At the optB88-vdW//r²SCAN+rVV10 level, the reaction O-H* + RuCpEt(CO)2 → O-Ru(C5H5)(CO)2* + C2H6 (RuCpEt(CO)2 = dicarbonyl(cyclopentadienyl)(ethyl)ruthenium) at a full inhibitor layer of bis(dimethylamino)dimethylsilane (bound by SiMe2(NMe2)2 + H* → SiC4H12N* + C2H7N; 0.7 per nm²) on methylated amorphous SiO2 (a model of SiOCH), with 2.8 Si-CH3 and 1.4 OH per nm² (1.45 nm² cell) (remark: not checked against measurements; one patch of a glass that a learned potential made; the slab may have a lower form) shows a reaction energy from the separated reactants to the adsorbed products of -0.52 eV.

At the GGA-PBEsol level, wurtzite Zn0.67Mg0.33O with Hf on 2.08% of the cation sites and compensating vacancies on 2.08% of the cation sites (stress-free, one quasi-random Zn30Mg16HfO48 cell) (remark: not checked against measurements) shows a basal-plane static dielectric constant at fixed strain of 8.05 and a low-frequency dielectric constant for E ∥ c, clamped cell of 10.44.

At the PBEsol on r²SCAN+rVV10 geometries level, the perovskite polymorph of BaZrO3 ((001) film at -2% biaxial strain, space group I4/mcm, pseudocubic axes a ≤ b) (remark: not checked against measurements) shows an avg. Ba Born effective charge (BEC, aa component) of 2.70 e, an average Born effective charge of Ba along the b axis of 2.70 e, an average Born effective charge of Ba along the c axis of 2.82 e, an avg. Zr Born effective charge (BEC, aa component) of 6.19 e, an average Born effective charge of Zr along the b axis of 6.19 e and an average Born effective charge of Zr along the c axis of 5.90 e.

According to HISS, N on O's site with added F near the interface of amorphous SiO2 on amorphous InGaZnO4 (model 2) (3.5 Å into the amorphous InGaZnO4 from interface 1) (remark: one site in one model; includes a wider rearrangement of the stack; an unsure charge correction; not checked against measurements) has a detachment energy of fluorine as a free atom when the Fermi level lies at the valence band edge of amorphous InGaZnO4 of 12.28 eV and a binding energy of F relative to a free F atom (positive if bound), Fermi level at midgap of amorphous InGaZnO4 of 6.75 eV.

According to r²SCAN+rVV10//rev-vdW-DF2, Ru(hfac)2(CO)2 adsorbed on Ru(0001) (hfac: hexafluoroacetylacetonate) (remark: the same calculation in rev-vdW-DF2 missed its lab check on binding energies) has a harmonic Gibbs free energy of adsorption at 10 Pa and 200 °C of -2.86 eV, a harmonic Gibbs free energy of adsorption at 10 Pa and 300 °C of -2.51 eV and a harmonic Gibbs free energy of adsorption at 10 Pa and 400 °C of -2.16 eV.

According to scalar-relativistic Hartree-Fock, a pair of neutral Ne and Ru atoms in vacuum (lowest electronic state found, head-on collision, by centre-of-mass energy) (remark: not checked against measurements) has a minimum approach distance at an energy of 1000 eV of 0.4793 Å and a minimum approach distance at an energy of 3000 eV of 0.3135 Å.

At the r²SCAN level, sulfur substituting for aluminum at the metastable Σ5 (310)[001] symmetric tilt GB in θ-CuAl2 (substituting on the most open Al site, one solute atom per 0.91 nm²) (remark: not checked against measurements; the solute relaxes over 1 Å off that site) shows an energy of the segregated solute minus that of the solute on a substitutional site in bulk CuAl2 of -0.53 eV.

According to HSE06 on r²SCAN geometries, Ru_i in amorphous Hf2Si2O5N2 (mean over cells' lowest sites) (remark: not checked against measurements; a learned potential made the glass) has a (4+/3+) defect level above the top of the valence band of 0.47 eV, a (3+/2+) defect level above the top of the valence band of 1.14 eV, a (2+/+) defect level above the top of the valence band of 2.08 eV, a (+/0) defect level above the top of the valence band of 2.46 eV and an acceptor ionization energy (0/−) of 3.07 eV.

At the r²SCAN-D4/SMD//B3LYP-D4 level, Si-C bond breaking by OH⁻ in the water-solvated Si(OH)F2-CH3 cluster model of a low-permittivity organosilicate (3 further explicit waters, etchant at 1 mol/L, associative path) (remark: this method missed its lab check) shows a largest free energy barrier at 25 °C measured from the reactants or any preceding minimum of 132.5 kJ mol⁻¹ and a log10 of the reaction rate per bond in 1/s from the Eyring equation at 25 °C with 1 M etchant of -10.4.

According to r²SCAN, Si substituting for Co at the Σ11 (113)[1-10] symmetric tilt grain boundary in fluorite CoSi2 (2.13 solute atoms per nm²) (remark: the solute's site lies off the boundary plane) has a nearest-neighbour Si–Si spacing (minimum) of 2.29 Å, a smallest distance between an silicon atom and any cobalt atom of 2.31 Å, a Bader charge on the silicon solute of -0.08 e and an expansion normal to the boundary relative to the clean boundary of 0.23 Å.

At the r²SCAN+rVV10 level, the C54 TiSi2(001) / one sheet of graphene / bcc Mo(110) junction (listed from the bottom up, matched at 7:28:21 surface cells, strained by up to 2.9%, each crystal's close-packed rows turned from the last one's by 7° then 4°, with a the shortest axis and c the longest, taking the sheet's zigzag rows) (remark: an idealized interface) shows an interlayer spacing (between the lower TiSi2 and the graphene) of 3.07 Å, a shortest Si-C distance (between the lower TiSi2 and the graphene) of 2.94 Å and a shortest Ti-C distance (between the lower TiSi2 and the graphene) of 2.32 Å.

According to r²SCAN, an O atom (bonded to 4 In; 2.67 Å from the defect) at an O vacancy holding one H (charge +1; as H on metal; the missing O was bonded to 3 In and 1 Zn; nearest metals In at 2.0 Å, Zn at 2.5 Å, In at 2.6 Å, In at 2.8 Å and In at 3.0 Å) in indium zinc oxide (amorphous, 5 In per 1 Zn) (remark: not checked against measurements; a learned potential made the glass; without the cell's charged background, about 0.2 eV higher per unit of positive charge; with the core hole its sign may differ) has an initial-state chemical shift of the O 1s binding energy from its mean in the defect-free film of 0.64 eV and an initial-state O 1s core-level binding energy shift relative to the same atom in the defect-free structure of 0.03 eV.

At the r²SCAN level, tungsten (space group Im-3m, no. 229) (in tension along [110], other stresses relaxed) shows a small-strain Young's modulus of 417 GPa.

According to HSE, silicon-site zinc in β-silicon nitride (in its lowest form at each charge) (remark: the supercell may bias an open shell's anisotropy; not checked against measurements) has a formation energy sensitivity to equibiaxial tensile strain in the (001) plane for the defect with charge 0, ∂E_form/∂ε of -246 meV/%, a dE_f/dε for uniaxial stress ∥ [100] (ε > 0 in tension, q = 0, min. over orientations) of -136 meV/% and a highest slope of formation energy vs. tensile strain among defect orientations, uniaxial stress along [100], charge 0 of -15 meV/%.

At the HSE level, H interstitial in amorphous Ga-Zn-O (Ga:Zn = 1:5) (mean over samples) (remark: a learned potential made the glass; the activation energy is too high, to judge by measurements) shows a macroscopic migration barrier, highest saddle on the easiest long-range path minus deepest-site energy, q = +1 of 1.29 eV.

At the transition-state theory on optB88-vdW//r²SCAN+rVV10 level, the reaction C2H5S* → C2H4 + SH* at a full inhibitor layer of ethanethiol (bound by EtSH → C2H5S* + ½ H2; 6.1 per nm²) on clean Cu(111) surface (1.48 nm² cell) (remark: r2SCAN+rVV10 missed its lab check on layers' densities and losses; with estimated vibrations) shows a forward Arrhenius activation energy at 250 °C of 1.54 eV, a log10 of the forward reaction rate constant in s⁻¹, T = 250 °C of -1.5, a log10(k_rev/s⁻¹) at 250 °C of 7.2 and a log10 of the rate coefficient for desorption of the gaseous product in s⁻¹ at 250 °C of 13.0.